compound	system	theory	remark	result
amorphous In-Zn-O with In:Zn = 2:1	In atom (bonded to 5 O; to 6 O without the defect; 2.57 Å from the defect) at interstitial H (charge +1; as a hydroxyl; nearest metals Zn at 2.5 Å, In at 2.6 Å, In at 2.7 Å, In at 3.1 Å and Zn at 3.1 Å)	LAK on r²SCAN geometries	such values missed their lab check, which had only other elements; a learned potential made the glass; includes a lasting rearrangement of the glass	C_Q (e²qQ/h) of ¹¹⁵In -186 MHz
amorphous oxide with a metal composition of In:Ga:Zn = 3:1:1	In atom (with a share of the trapped electrons; neighbours O at 2.09, 2.17, 2.26 and 2.31 Å; nearest metal In at 2.85 Å; 1.78 Å from the defect) at an O vacancy (charge 0; the missing O was bonded to 4 In; nearest metals In at 1.8 Å, In at 1.9 Å, In at 2.3 Å, In at 2.8 Å and Zn at 3.8 Å)	r2SCAN	such values missed their lab check, which had only other elements; a learned potential made the glass; the structure isn't a minimum in HSE06; includes a lasting rearrangement of the glass	C_Q (e²qQ/h) of ¹¹⁵In -279 MHz; η$_{Q}$ 0.40
amorphous In-Ga-O with In:Ga = 3:1	In atom (bonded to 6 O; 3.49 Å from the defect) at interstitial H (charge -1; as a hydroxyl; nearest metals In at 2.6 Å, In at 2.6 Å, In at 2.9 Å, In at 3.2 Å and In at 3.5 Å)	HSE06 on r²SCAN geometries	such values missed their lab check, which had only other elements; a learned potential made the glass; metals trap two of the electrons, and in HSE06 such forms are almost never as stable as charge +1	C_Q (e²qQ/h) of ¹¹⁵In 285 MHz
amorphous In-Zn oxide (In:Zn = 1:3)	In atom (bonded to 5 O at 2.09 to 2.31 Å), defect-free, quenched sample 6	r²SCAN with semicore states	such values missed their lab check, which had only other elements; a learned potential made the glass	C_Q (e²qQ/h) of ¹¹⁵In -194 MHz
amorphous oxide with a metal composition of In:Ga:Zn = 2:3:1	In atom (bonded to 5 O and 1 H; to 7 O without the defect; 1.92 Å from the defect) at an O vacancy holding one H (charge +1; as H on metal; the missing O was bonded to 2 In and 2 Ga; nearest metals In at 2.1 Å, Ga at 2.2 Å, Ga at 2.4 Å, In at 2.5 Å and Zn at 2.9 Å)	LAK on r²SCAN geometries	such values missed their lab check, which had only other elements; a learned potential made the glass	C_Q (e²qQ/h) of ¹¹⁵In -146 MHz
amorphous In-Zn-O with In:Zn = 5:1	In atom (bonded to 6 O; 3.55 Å from the defect) at an O vacancy (charge +2; the missing O was bonded to 3 In; nearest metals In at 2.3 Å, In at 2.5 Å, In at 3.0 Å, In at 3.6 Å and In at 3.7 Å)	HSE06 on r²SCAN geometries	such values missed their lab check, which had only other elements; a learned potential made the glass; includes a lasting rearrangement of the glass; the sign means little, as η is near 1	C_Q (e²qQ/h) of ¹¹⁵In -176 MHz
amorphous oxide with a metal composition of In:Ga:Zn = 5:1:3	In atom (bonded to 5 O; 3.89 Å from the defect) at an O vacancy (charge +2; the missing O was bonded to 2 In and 2 Zn; nearest metals Zn at 2.4 Å, In at 2.6 Å, Zn at 2.6 Å, In at 2.7 Å and In at 3.3 Å)	LAK on r²SCAN geometries	such values missed their lab check, which had only other elements; a learned potential made the glass; includes a lasting rearrangement of the glass	C_Q (e²qQ/h) of ¹¹⁵In -152 MHz
amorphous In-Ga oxide (In:Ga = 2:1)	In atom (bonded to 6 O at 2.09 to 2.38 Å), defect-free, quenched sample 8	r²SCAN with semicore states	such values missed their lab check, which had only other elements; a learned potential made the glass	C_Q (e²qQ/h) of ¹¹⁵In -214 MHz
amorphous In$_{2}$O$_{3}$ (a-In$_{2}$O$_{3}$)	In atom (bonded to 5 O at 2.08 to 2.19 Å), quenched sample no. 6, free of defects	LAK on r²SCAN geometries	such values missed their lab check, which had only other elements; a learned potential made the glass	C_Q (e²qQ/h) of ¹¹⁵In 254 MHz
amorphous oxide with a metal composition of In:Ga:Zn = 3:2:1	In atom (bonded to 5 O; 3.61 Å from the defect) at an O vacancy (charge +2; the missing O was bonded to 1 In, 1 Ga and 2 Zn; nearest metals In at 2.2 Å, Zn at 2.3 Å, Ga at 2.5 Å, Zn at 2.6 Å and In at 3.6 Å)	r2SCAN	such values missed their lab check, which had only other elements; a learned potential made the glass; includes a lasting rearrangement of the glass	C_Q (e²qQ/h) of ¹¹⁵In -173 MHz; η$_{Q}$ 0.72
amorphous In-Zn-O with In:Zn = 1:1	In atom (bonded to 6 O; 2.65 Å from the defect) at interstitial H (charge +1; as a hydroxyl; nearest metals Zn at 2.5 Å, In at 2.6 Å, In at 2.6 Å, In at 2.7 Å and In at 3.1 Å)	r2SCAN	such values missed their lab check, which had only other elements; a learned potential made the glass; includes a lasting rearrangement of the glass	C_Q (e²qQ/h) of ¹¹⁵In -161 MHz; η$_{Q}$ 0.43
amorphous oxide with a metal composition of In:Ga:Zn = 10:1:1	In atom (bonded to 5 O; 3.13 Å from the defect) at interstitial H (charge -1; as H on metal; nearest metals Zn at 1.9 Å, Ga at 2.0 Å, In at 2.1 Å, In at 3.1 Å and In at 3.1 Å)	r2SCAN	such values missed their lab check, which had only other elements; a learned potential made the glass; usually not the lowest form at this charge	C_Q (e²qQ/h) of ¹¹⁵In -366 MHz; η$_{Q}$ 0.32
amorphous In-Zn oxide (In:Zn = 1:5)	In atom (bonded to 6 O; 3.98 Å from the defect) at an O vacancy (charge +2; the missing O was bonded to 4 Zn; nearest metals Zn at 1.9 Å, Zn at 1.9 Å, Zn at 2.1 Å, Zn at 2.3 Å and Zn at 3.4 Å)	r2SCAN	such values missed their lab check, which had only other elements; a learned potential made the glass; includes a lasting rearrangement of the glass; the sign means little, as η is near 1	C_Q (e²qQ/h) of ¹¹⁵In -69 MHz; η$_{Q}$ 0.90
amorphous In-Ga-O with In:Ga = 1:2	In atom (bonded to 5 O; 3.96 Å from the defect) at an O vacancy holding one H (charge -1; as H on metal; the missing O was bonded to 2 In and 1 Ga; nearest metals Ga at 1.6 Å, In at 2.4 Å, In at 2.5 Å, Ga at 3.2 Å and Ga at 3.4 Å)	r2SCAN	such values missed their lab check, which had only other elements; a learned potential made the glass; metals trap two of the electrons, and in HSE06 such forms are almost never as stable as charge +1; includes a lasting rearrangement of the glass	C_Q (e²qQ/h) of ¹¹⁵In 216 MHz; η$_{Q}$ 0.70
amorphous oxide with a metal composition of In:Ga:Zn = 5:1:6	In atom (neighbours O at 2.04, 2.09, 2.14, 2.16 and 2.29 Å; nearest metal In at 3.07 Å; 2.15 Å from the defect) at an O vacancy (charge +2; the missing O was bonded to 3 In; nearest metals In at 2.1 Å, In at 2.3 Å, In at 2.4 Å, In at 3.0 Å and In at 3.2 Å)	HSE06 on r²SCAN geometries	such values missed their lab check, which had only other elements; a learned potential made the glass	C_Q (e²qQ/h) of ¹¹⁵In -249 MHz; η$_{Q}$ 0.69
amorphous oxide with a metal composition of In:Ga:Zn = 1:2:1	In atom (with a share of the trapped electrons; neighbours O at 2.21, 2.25, 2.30, 2.31 and 2.32 Å; nearest metal Ga at 2.75 Å; 1.69 Å from the defect) at an O vacancy with one H 2.3 Å away (charge -1; as H on metal; the missing O was bonded to 1 In, 2 Ga and 1 Zn; the metals nearest to the vacant site are Ga at 1.6 Å, In at 1.7 Å, Ga at 2.5 Å, Zn at 2.6 Å and In at 3.7 Å)	LAK on r²SCAN geometries	such values missed their lab check, which had only other elements; a learned potential made the glass; metals trap two of the electrons, and in HSE06 such forms are almost never as stable as charge +1	C_Q (e²qQ/h) of ¹¹⁵In -194 MHz; η$_{Q}$ 0.34